## uncovered (110) face of molybdenum, Cl atom (bonded to H, and to Mo of the surface) of intact adsorbed HCl, surface coverage 0.89 nm⁻²
RPBE ΔSCF on r2SCAN+rVV10 geometries results
remark: not checked against measurements; at best metastable, as a reacted form is lower
Cl 2p3/2 XPS chemical shift referenced to Cl bonded to H in the free HCl molecule after addition of the adsorbate-free surface's work function: -2.25 eV

## bare, unpassivated NiSi(010) (space group No. 62, Pnma setting, b shortest), Cl atom (bonded to Si of the surface) of reacted BCl3 (split into BCl2 (on Ni and Si) and Cl (on Si)), surface coverage 0.89 nm⁻²
RPBE ΔSCF on r2SCAN+rVV10 geometries results
remark: not checked against measurements; the thin slab distorts; the surface is metastable, as it has a lower form; other products may be lower
Cl 2p3/2 XPS chemical shift referenced to Cl bonded to B in the free BCl$_{3}$ molecule after addition of the adsorbate-free surface's work function: -3.77 eV

## CoSi$_{2}$(111) (bare, Si-Co-Si termination), Cl atom (bonded to Si and Co of the surface; one of 2 alike) of reacted Cl2 (split into 2 × Cl (on Co and Si)), surface coverage 0.91 nm⁻²
r2SCAN ΔSCF on r2SCAN+rVV10 geometries results
remark: not checked against measurements; other products may be lower
Cl 2p3/2 binding energy shift relative to Cl bonded to Cl in gas-phase Cl$_{2}$, after adding the work function of the adsorbate-free surface: -3.90 eV
initial-state component of the Cl 2p3/2 binding-energy shift with respect to Cl bonded to one other Cl in the free Cl$_{2}$ molecule (vacuum-referenced by adding the adsorbate-free surface's work function): -0.30 eV
screening contribution to the Cl 2p3/2 binding energy shift vs. Cl bonded to Cl in gaseous Cl$_{2}$ (adsorbate-free surface work function added): -3.60 eV

## Ir(111) with a quarter monolayer of O adsorbed at fcc hollows in a (2×2) pattern, Cl atom (bonded to W; Cl-W 2.31 Å) of intact adsorbed WCl5, surface coverage 0.98 nm⁻²
PBEsol ΔSCF on r2SCAN+rVV10 geometries results
remark: not checked against measurements; a bond of the surface opens
Cl 2p3/2 XPS chemical shift referenced to Cl bonded to H in the free HCl molecule after addition of the adsorbate-free surface's work function: -3.75 eV